Simulation summary

According to PBEsol, the A-type step on the (111) surface of Co (Fm-3m, no. 225) (unreconstructed, one layer high, from the vicinal (557) surface with terraces 12.0 Å wide, for the Co atom with 10 neighbours within 2.94 Å) has an outward displacement from the bulk site (normal to the vicinal surface) of 0.05 Å, a mean change in its bond lengths from the bulk of 0.0 %, a centre of its occupied d states (relative to the Fermi level) of -2.15 eV and an atomic magnetic moment of 1.70 μB. According to r2SCAN, SiO2(11-20) surface (P3121, no. 152) (α-quartz structure, 17.2 Å slab, relaxed in the 1×1 cell, a corrugated cut whose sides interlock by 1.41 Å, with O outermost on both sides, on one of the slab's two faces, for the O atom 2.36 Å below the outermost atom) (remark: may depend on the slab's thickness; the slab may have begun to change phase, so it may depend on the thickness; the clean faces are a reconstruction, which may need heat to form) has an outward displacement from the bulk site of -1.13 Å, a lateral displacement from the bulk site of 1.66 Å, a Bader charge of -1.65 e and a shortest O-Si distance of 1.646 Å.